Compound  Symmetry  observed  Theory  Heat of formation [eV per atom]
Si₂O₇B₂  R-3, no. 148  -  r2SCAN  -2.76
Mg₁₂Sb₆ON₁₇  P1, no. 1  -  r2SCANh  -0.59
NbRhBa₂O₆  Fm-3m, no. 225  -  HSE06  -2.53
Hf₆RbN₇  R3m, no. 160  -  r2SCAN  -1.74
molybdenum dioxide  I4₁/amd, no. 141  MoO2 (P21/c): formation enthalpy -588.9 kJ/mol (298 K)  r2SCAN+U  -1.91
MgCa₃Sb₂N₆  C2/m, no. 12  -  r2SCAN+rVV10  -0.72
Mn₁₆Ca₇SiAs₁₆  Cm, no. 8  -  r2SCAN  -0.80
tetragonal SiS2  I-42d  SiS2 (Ibam): formation enthalpy -250.6 kJ/mol, or -0.8658 eV/atom (298 K)  r2SCAN+rVV10  -0.75